| formula | space group | system | theory | remark | result |
|---|---|---|---|---|---|
| gas-phase silyl group transfer between SiH2Cl2 and SiH4 producing SiH3SiHCl2 and H2 | - | - | transition-state theory with Eckart tunneling on ωB97M-V//ωB97X-D3(BJ) | not checked against measurements | log₁₀[k_∞(100 °C)/(cm³ molec⁻¹ s⁻¹)] -51.7; log₁₀[k_∞(200 °C)/(cm³ molec⁻¹ s⁻¹)] -43.6; log₁₀[k_∞(300 °C)/(cm³ molec⁻¹ s⁻¹)] -38.2; log₁₀[k_∞(400 °C)/(cm³ molec⁻¹ s⁻¹)] -34.3 |
| niobium (Nb) | Im-3m | freestanding 0.94-nm-thick (110)-oriented thin film, conduction along [1-1-1] at 300 K, 4 atomic planes thick | PBEsol on rescaled r2SCAN geometries | not checked against measurements | ballistic electrical conductance per unit width with a rigid -0.2 eV shift of the Fermi level 19.0 G₀/nm; ballistic electrical conductance per unit width with a rigid -0.1 eV shift of the Fermi level 17.9 G₀/nm; ballistic electrical conductance per unit width with a rigid +0.1 eV shift of the Fermi level 15.4 G₀/nm; ballistic electrical conductance per unit width with a rigid +0.2 eV shift of the Fermi level 15.3 G₀/nm |
| one Mo atom on free-standing graphene with a divacancy | - | - | rev-vdW-DF2 on r2SCAN+rVV10 geometries | the same calculation in r2SCAN+rVV10 missed its lab check | −ΔE_ads at the most stable site, relative to the free atom 6.83 eV; saddle-point energy for passing through, measured from the free-atom limit -5.10 eV; energy at the global minimum site vs. adatom on the pristine sheet -6.48 eV; energy relative to an adatom on the pristine sheet at the transition state for passing through -4.75 eV |
| (OH + H)/Si(100)-(2×1) (1 OH and 1 H per dimer, all OH on the same side of the row) | - | reaction O-H* + Ru(EtCp)2 → O-Ru(EtCp)* + EtCpH (Ru(EtCp)2 = bis(ethylcyclopentadienyl)ruthenium) at a full inhibitor layer of (dimethylamino)trimethylsilane (bound by SiMe3(NMe2) + H* → SiC3H9* + C2H7N; 3.4 per nm²), less one molecule per cell,, in-plane cell area 1.18 nm² | rev-vdW-DF2//r2SCAN+rVV10 | not checked against measurements; a higher saddle may lie on the way; a spectator ligand has slipped on or left its metal; an unconfirmed saddle | E_TS relative to the separated reactants 2.85 eV; activation barrier from the adsorbed state 3.73 eV |
| tungsten disilicide (WSi2) | I4/mmm | off-center H_Si | DFT (PBEsol) | not checked against measurements | E_f − E_f,min for H sites, W-rich limit bounded by zero native defect formation energy 0.00 eV; E_f − E_f,min for H sites, Si-rich limit bounded by zero native defect formation energy 1.98 eV; formation energy relative to the most stable H site, at the midpoint of the chemical potential range 0.04 eV |
| 180° ferroelectric domain wall parallel to (110) in the polar orthorhombic (Pca2_1) phase of HfO2 | - | with the tetragonal pattern kept and the polar layers shifted by half a cell | HSE06 on r2SCAN+rVV10 geometries | not checked against measurements | domain wall energy 381.4 mJ/m²; areal energy barrier for the whole domain wall to move by one step, oxygen not leaving its cation tetrahedron 30.6 mJ/m² |
| Bi adatom defect on a suspended 1T-SnS2 monolayer | - | - | r2SCAN+rVV10 | a shallow level, mostly set by the cell's size; depends on the cell's size; such values missed their lab check | trap level E_t − E_v (0/+) 1.53 eV; trap depth E_c − E_t (0/+) 0.42 eV; (+1/0) charge transition level relative to the vacuum level -5.58 eV |
| polar orthorhombic (Pca21) ZrO2 with Gd on 12.5% of the cation sites and compensating vacancies on 3.12% of the O sites | - | stress-free, one quasi-random Zr28Gd4O62 cell, single domain, axis 1 the long one and 3 along the polarization as counted from fluorite | r2SCAN+rVV10 | a more distorted form of the stress-free polar phase is lower | clamped-ion contribution to the piezoelectric constant e33 0.54 C m⁻²; piezoelectric tensor component e33, internal-displacement contribution -1.65 C m⁻²; elastic stiffness coefficient C33, clamped-ion contribution 411 GPa |
| underdense amorphous InGaZnO4 of density 5.24 g/cm³ | - | O atom (bonded to 1 In, 1 Ga and 1 Zn at 1.84 to 2.08 Å) (the higher in coupling of 2 such), pristine, quenched model 5 | r2SCAN meta-GGA | such values missed their lab check; a learned potential made the glass | C_Q(¹⁷O) 4.43 MHz; η (EFG) 0.68 |
| (Zn, Zr)-codoped AlN in the rocksalt structure (25% and 25% of cation sites, respectively) | - | fully relaxed, single Al24Zn12Zr12N48 SQS | r2SCAN meta-GGA | the same calculation in r2SCAN+rVV10 missed its lab check | E − E_wz 258.3 meV per formula unit |
| amorphous Si36F8O68 representing fluorosilicate glass (SiOF) with 7 at.% F | - | one Cl2 molecule, lowest-energy site in one cell, centered 2.8 Å from the nearest atom of the pristine glass, shortest contact Cl–O 2.82 Å | rev-vdW-DF2 on r2SCAN+rVV10 geometries | not checked against measurements; the glass is a bond-switching model | solution energy (relative to the free gas, negative if bound) -0.39 eV |
| aluminum replacing zirconium paired with a vacancy of oxygen at the 180-degree domain wall on (100) in polar orthorhombic (Pca21) ZrO2 | - | with the tetragonal pattern reversed and the polar layers in register, charge +1, defect at (0, 0, 0) and (0.25, -0.25, 0.25) of the non-polar parent's cell, 3-fold O site, one defect per 51 Å² of wall, wall moving with oxygen crossing the cation plane | LDA on r2SCAN+rVV10 geometries | not checked against measurements; the defect changes its form as the wall passes; a layer can be half reversed, so the wall's places are only nominal; uncorrected for its images' field, which can attract the wall | overall activation energy for the domain wall to cross the defect, easier direction 0.986 eV; overall energy barrier for the domain wall to pass the defect, harder direction 1.332 eV |
| O-precovered Ru(0001) (0.25 ML, hcp sites, 2×2) | - | O atom (in CH3O3S; bonded to S, and to Ru of the surface; one of 3 alike) of reacted MeSO3H (split into CH3O3S (on Ru) and H (on O)), areal coverage of 0.99 per square nanometer | r2SCAN ΔSCF on r2SCAN+rVV10 geometries | its lab check passed, but had no case like this; other products may be lower | O 1s core-electron binding energy (CEBE) from E_F on a scale anchored to one measured line 532.20 eV |
| CCHC(O)CHC on the (211) surface of rhodium | - | - | rev-vdW-DF2 | - | q_ads (Bader) -0.84 e; work function change upon adsorption at one adsorbate per 1.07 nm² 0.48 eV; ω_max of the adsorbate (harmonic) 2990 cm⁻¹ |
| isolated neutral Se–Y atom pair | - | lowest electronic state found, unrestricted calculation | scalar-relativistic r2SCAN | - | number of excess majority-spin electrons at a distance of 1.3 Å 3; number of excess majority-spin electrons at a distance of 1.4 Å 3; number of excess majority-spin electrons at a distance of 1.5 Å 3; number of excess majority-spin electrons at a distance of 1.6 Å 1; number of excess majority-spin electrons at a distance of 1.8 Å 1; number of excess majority-spin electrons at a distance of 2 Å 1 |
| 1,2,4-triazole adsorbed on bare θ-TaN(0001), ending in Ta | - | molecularly adsorbed at 1.12 per nm² | vdW-DF2 | the same calculation in r2SCAN+rVV10 missed its lab check; the surface is metastable, as it has a lower form | adsorbate binding energy E_b (more negative = stronger binding) -1.78 eV |